{"formula": "CrIr₆Ni", "sg": "P4/mmm, No. 123", "xc": "r²SCAN", "reflectivity at 450 nm [%]": 72, "reflectivity at 550 nm [%]": 68, "reflectivity at 633 nm [%]": 70, "reflectivity at 650 nm [%]": 70}
{"formula": "MoAl6", "sg": "Cmcm", "xc": "r²SCAN", "reflectivity at 450 nm [%]": 56, "reflectivity at 550 nm [%]": 53, "reflectivity at 633 nm [%]": 54, "reflectivity at 650 nm [%]": 54}
{"formula": "BiCeO₂Y", "sg": "I4mm, No. 107", "xc": "r²SCAN", "reflectivity at 450 nm [%]": 25, "reflectivity at 550 nm [%]": 24, "reflectivity at 633 nm [%]": 28, "reflectivity at 650 nm [%]": 32}
{"formula": "NiRuTa₆", "sg": "Pm3̄, No. 200", "xc": "r²SCAN", "reflectivity at 450 nm [%]": 66, "reflectivity at 550 nm [%]": 66, "reflectivity at 633 nm [%]": 66, "reflectivity at 650 nm [%]": 65}
{"formula": "Pr2Zn5Pb", "sg": "Cmcm", "xc": "r²SCAN", "reflectivity at 450 nm [%]": 57, "reflectivity at 550 nm [%]": 51, "reflectivity at 633 nm [%]": 50, "reflectivity at 650 nm [%]": 51}
{"formula": "Ag₄SeTe₂", "sg": "C2/m, No. 12", "xc": "r²SCAN", "reflectivity at 450 nm [%]": 35, "reflectivity at 550 nm [%]": 40, "reflectivity at 633 nm [%]": 41, "reflectivity at 650 nm [%]": 41}
{"formula": "IrSn3Ge", "sg": "C2/m", "xc": "r²SCAN", "reflectivity at 450 nm [%]": 60, "reflectivity at 550 nm [%]": 59, "reflectivity at 633 nm [%]": 60, "reflectivity at 650 nm [%]": 60}
{"formula": "1T-Se₂V", "sg": "P3̄m1, No. 164", "xc": "r2SCAN+rVV10", "reflectivity at 450 nm [%]": 32, "reflectivity at 550 nm [%]": 44, "reflectivity at 633 nm [%]": 47, "reflectivity at 650 nm [%]": 47}
{"formula": "Ca₃Cu₄Si₄", "sg": "Immm, No. 71", "xc": "r²SCAN", "reflectivity at 450 nm [%]": 44, "reflectivity at 550 nm [%]": 47, "reflectivity at 633 nm [%]": 51, "reflectivity at 650 nm [%]": 51}
{"formula": "Ga₃La₂Pt₄Y", "sg": "P4̄m2, No. 115", "xc": "r²SCAN", "reflectivity at 450 nm [%]": 45, "reflectivity at 550 nm [%]": 48, "reflectivity at 633 nm [%]": 50, "reflectivity at 650 nm [%]": 51}
{"formula": "Co₂Ge₂ScY", "sg": "P3̄m1, No. 164", "xc": "r²SCAN", "reflectivity at 450 nm [%]": 37, "reflectivity at 550 nm [%]": 43, "reflectivity at 633 nm [%]": 48, "reflectivity at 650 nm [%]": 49}
{"formula": "La2Au2Zn", "sg": "P4/mbm", "xc": "r²SCAN", "reflectivity at 450 nm [%]": 37, "reflectivity at 550 nm [%]": 51, "reflectivity at 633 nm [%]": 61, "reflectivity at 650 nm [%]": 62}
{"formula": "Nb₆Sn₆Y", "sg": "Immm, No. 71", "xc": "r²SCAN", "reflectivity at 450 nm [%]": 44, "reflectivity at 550 nm [%]": 48, "reflectivity at 633 nm [%]": 51, "reflectivity at 650 nm [%]": 52}
{"formula": "AuCu₄Ga₂", "sg": "Immm, No. 71", "xc": "r²SCAN", "reflectivity at 450 nm [%]": 65, "reflectivity at 550 nm [%]": 67, "reflectivity at 633 nm [%]": 71, "reflectivity at 650 nm [%]": 73}
{"formula": "SrPd2SnSb", "sg": "P4/nmm", "xc": "r²SCAN", "reflectivity at 450 nm [%]": 23, "reflectivity at 550 nm [%]": 63, "reflectivity at 633 nm [%]": 67, "reflectivity at 650 nm [%]": 67}
{"formula": "Nb₆PdRh", "sg": "Pm3̄, No. 200", "xc": "r²SCAN", "reflectivity at 450 nm [%]": 66, "reflectivity at 550 nm [%]": 67, "reflectivity at 633 nm [%]": 66, "reflectivity at 650 nm [%]": 67}